Computed values

We ran PET-OMAD-S (machine-learned potential) on WZnAl2 (I4/mmm) and found that its bulk modulus is 146 GPa.
We ran MACE-MPA-0 (machine-learned potential) on Zr4Ag3Au5 (I4mm) and found that its bulk modulus is 109 GPa.
We ran HSE06 on the yttrium scandium aluminum nitride YSc₄AlN₆ (P3m1, #156) and found that its bulk modulus is 213 GPa.
When intermetallic CaCu (P6₃/mmc, #194) is calculated with PBEsol, the bulk modulus is 31 GPa.
We ran LDA on Ba₂GeTe₃ (P3̄m1, #164) and found that its bulk modulus is 44 GPa.
We ran MEAM (force field) on intermetallic TiNi₇ (P6̄m2, #187) and found that its bulk modulus is 167 GPa.
When the magnesium mercury zinc selenide MgHg₂Zn₂Se₅ (R3m, #160) is calculated with PET-OMat-S (machine-learned potential), the bulk modulus is 47 GPa.
We ran r2SCAN on intermetallic SrAg₂Sn₃ (P6/mmm, #191) and found that its bulk modulus is 54 GPa.
We ran GAM on the barium ruthenium zinc nitride Ba₂RuZnN (P4/mmm, #123) and found that its bulk modulus is 46 GPa.
We ran PBEsol on the cesium silver cadmium sulfide CsAgCdS₂ (I4̄m2, #119) and found that its bulk modulus is 32 GPa.
We ran SevenNet-0 (machine-learned potential) on Fe9Co2Pd (P4/mmm) and found that its bulk modulus is 240 GPa.
We ran MACE-MPA-0 (machine-learned potential) on CsK2Ag3C6 (C2/m) and found that its bulk modulus is 33 GPa.
When the barium cadmium bismuth chloride BaCdBiCl (P4/nmm, #129) is calculated with SevenNet-l3i5 (machine-learned potential), the bulk modulus is 32 GPa.
When hafnium monosulfide (P6₃/mmc, #194) is calculated with SevenNet-0 (machine-learned potential), the bulk modulus is 146 GPa.
When intermetallic CoPd₄Sn₅ (P4/mmm, #123) is calculated with MACE-MPA-0 (machine-learned potential), the bulk modulus is 90 GPa.
When HfMoCo2Si4 (Pmmm) is calculated with PBEsol, the bulk modulus is 187 GPa.
We ran PET-OMat-S+D3(BJ) (machine-learned potential) on B4P3As (R3m) and found that its bulk modulus is 151 GPa.
When the strontium scandium oxide Sr₂Sc₂O₅ (P4/mmm, #123) is calculated with rigid-ion Morse (force field), the bulk modulus is 119 GPa.
When CuAgGeS₃ (Cm, #8) is calculated with SevenNet-l3i5 (machine-learned potential), the bulk modulus is 62 GPa.
When AgBC4N4 (P-43m) is calculated with PET-OMAD-S (machine-learned potential), the bulk modulus is 42 GPa.
We ran PET-OMat-S (machine-learned potential) on the lutetium thallium selenide LuTlSe₂ (R3̄m, #166) and found that its bulk modulus is 41 GPa.
When Ge₄SSe₂Te (R3m, #160) is calculated with PET-MAD-S 1.6 (machine-learned potential), the bulk modulus is 32 GPa.
When Mg₅ZnSTe₅ (P3m1, #156) is calculated with PET-OMat-S+D3(BJ) (machine-learned potential), the bulk modulus is 41 GPa.
When Sr3Bi2 (R-3c) is calculated with PET-MAD-S 1.6 (machine-learned potential), the bulk modulus is 27 GPa.
When the vanadium osmium silicide V₅OsSi₂ (P4̄m2, #115) is calculated with PET-OMat-S (machine-learned potential), the bulk modulus is 213 GPa.
We ran PBEsol on Mn3FePt4 (P4/mmm) (remark: not the ground state) and found that its bulk modulus is 178 GPa.
We ran MACE-MPA-0+D3(BJ) (machine-learned potential) on MgSc2Se2S2 (C2) and found that its bulk modulus is 33 GPa.
We ran r2SCAN on Cd3PbSe4 (Pm-3m) and found that its bulk modulus is 63 GPa.
When intermetallic Nb₂Mn₃Pd (P6₃/mmc, #194) is calculated with PET-OMat-S (machine-learned potential), the bulk modulus is 186 GPa.
We ran PET-OMAD-S+D3(BJ) (machine-learned potential) on ScSeCl (Pmmn, #59) (lattice fixed to that of ScSCl) and found that its bulk modulus is 56 GPa.
When RhSbS (Pmn2₁, #31) (lattice fixed to that of RhAsS) is calculated with r2SCAN, the bulk modulus is 233 GPa.
We ran r2SCAN on V₂Pd₂GeSi (Pmc2₁, #26) and found that its bulk modulus is 130 GPa.